orthorhombic Pd6Sc3Lu2Y (space group Immm), -0.5% uniaxial strain along [001]; BEEF-vdW; density of states within about 0.4 eV of the Fermi energy 0.698 states/eV per atom